Computed values

With PBE0-D3(BJ)//ωB97X-D3(BJ), we obtain for the gas-phase ion-pair formation e⁻ + RuH(iPr-amd)(CO)2 → RuH(iPr-amd)(CO)⁻ + CO⁺ + e⁻ (iPr-amd: N,N'-diisopropylacetamidinato) (remark: not checked against measurements) a thermochemical threshold energy at 0 K of 14.96 eV.
With LAK ΔSCF on r²SCAN geometries, we obtain for an In atom (neighbours O at 2.11, 2.12, 2.13, 2.17 and 2.23 Å; nearest metal In at 3.15 Å; 3.25 Å from the defect) at interstitial H (charge +1; as a hydroxyl; nearest metals Zn at 2.3 Å, Zn at 2.4 Å, In at 2.7 Å, Zn at 2.9 Å and Zn at 3.2 Å) in In-Zn-O in the amorphous phase (In:Zn at. ratio 1:3) (remark: not checked against measurements; a learned potential made the glass; includes a lasting rearrangement of the glass; without the cell's charged background, about 0.2 eV higher per unit of positive charge) a core-level In 3d binding-energy shift (relative to its element's mean in the defect-free film) of 0.03 eV.
With rev-vdW-DF2, we obtain for N_ad on CoSi(100) (mixed Co/Si termination) (N coverage 1.3 atoms/nm², lowest-energy site) (remark: this method missed its lab check on pure metals; the clean slab may be magnetic) an adsorption energy (N taken from gaseous NH3 minus 3/2 H2, negative if exothermic) of 0.79 eV.
Calculations on an unsupported (101) nanosheet comprising 6 cationic layers of t-ZrO<sub>2</sub> (P42/nmc) (bare surfaces, (hkl) referred to 3.6 × 3.6 × 5.2 Å, 1 Hf-for-Zr substitution per 45 Å² cell, dopants in the outermost cation layer) with LDA on r²SCAN+rVV10 geometries (remark: not checked against measurements) yield a solution energy (taking up monoclinic HfO2 and giving off monoclinic ZrO2) of 0.151 eV per Hf and a change on doping in the vacuum-level step (face near the dopants minus far face) of 0.04 eV.
With r²SCAN-D4//ωB97X-D3(BJ), we obtain for e + NbCl<sub>5</sub>(pyridine) → NbCl<sub>4</sub>(pyridine) + Cl⁻ (dissociative attachment, gas phase) (py: pyridine) (remark: not checked against measurements) a thermochemical threshold energy at 0 K of -0.38 eV.
With harmonic transition-state theory on rev-vdW-DF2, we obtain for the elementary step Mo(PF<sub>3</sub>)<sub>6</sub>* → Mo(PF<sub>3</sub>)<sub>5</sub>* + PF<sub>3</sub>* on the Si-terminated tetragonal MoSi<sub>2</sub>(112) slab bearing 1.2 N(CH<sub>3</sub>)<sub>2</sub> species per nm² (slab cell with a surface area of 1.65 nm²) (remark: this method missed its lab check on clean surfaces' barriers; may be too fast, as any rise to the separated fragments isn't counted) a log10 of the forward rate constant in s⁻¹ (200 °C) of -0.5, a log10 of the forward rate constant in s⁻¹ (300 °C) of 1.9, a log10 of the forward rate constant in s⁻¹ (400 °C) of 3.6 and a log10 of the reaction probability per collision from the gas (300 °C, if the layer doesn't block it) of -11.2.
With harmonic transition-state theory on rev-vdW-DF2, we obtain for the reaction CN* → C* + N* on Sc/Si-terminated ScSi(010) (axes c < a < b) (remark: this method missed its lab check on barriers; a lower minimum than the products' lies just after the saddle) a log10 of the backward rate constant in s⁻¹ (300 °C, per site at unit coverages) of 4.1.
Calculations on the complex formed by a F atom occupying an O lattice site and a Ti atom occupying a Zr lattice site in m-ZrO<sub>2</sub> (charge 0, spin 1/2, on the O site with 3 Zr at a mean 2.09 Å, about C1 symmetry, nucleus: Zr with 7 O at 2.06 to 2.29 Å, 3.38 Å from the atom with the most spin) with HSE06 hybrid DFT yield a net spin on the atom (in its Voronoi cell) of 0.004 electrons, a net s spin on the atom (in its PAW sphere) of 0.001 electrons and a net d spin on the atom (in its PAW sphere) of 0.003 electrons.
With optB86b-vdW on r²SCAN geometries, we obtain for diffusion of interstitial Ga in HfN (Fm-3m) (remark: not checked against measurements) an energy of the true interstitial above the lowest form, where it takes a host atom's site of 3.00 eV.
With DD-PBE0 on HSE06 geometries, we obtain for the complex formed by a Ca atom occupying an Y lattice site and a Zr atom occupying an Y lattice site in cubic Y<sub>2</sub>O<sub>3</sub> (charge -1, spin 1/2, on the Y site with 6 O at a mean 2.28 Å and the Y site with 6 O at a mean 2.28 Å, about C1 symmetry, nucleus: Y with 6 O at 2.24 to 2.39 Å, 3.8 Å from the atom with the most spin) a net spin on the atom (in its Voronoi cell) of 0.124 electrons.
Calculations on an ordered monolayer of the carboxylic acid C7H6O2 (R-COOH → RCOO* + ½ H2, R = phenyl) on bare θ-TaN(0001), ending in Ta (3.84 molecules per nm², 2 per cell) with BEEF-vdW on rev-vdW-DF2 geometries (remark: this kind of calculation missed its lab check; such changes were mostly too negative; a carboxylate has bent over, and binds through its carbon too; a ring has leant over, and binds through its carbons) yield a change in work function on coating of -1.61 eV.
With harmonic transition-state theory on rev-vdW-DF2, we obtain for the dissociation of CH<sub>3</sub>CHCH<sub>2</sub>* into CH<sub>3</sub>CHCH* and H* on the Si-terminated CoSi<sub>2</sub>(111) surface precovered with 16.1 Si atoms/nm² (slab cell with a surface area of 1.12 nm²) (remark: this method missed its lab check on clean surfaces' barriers; the barrier may be too high, as the path starts above the reactants' lowest state) a log10 of the forward rate constant in s⁻¹ (200 °C) of -1.8, a log10 of the forward rate constant in s⁻¹ (300 °C) of 1.1, a log10 of the forward rate constant in s⁻¹ (400 °C) of 3.1, a log10 of the backward rate constant in s⁻¹ (300 °C, per site at unit coverages) of 1.4 and a log10 of the reaction probability per collision from the gas (300 °C) of -6.7.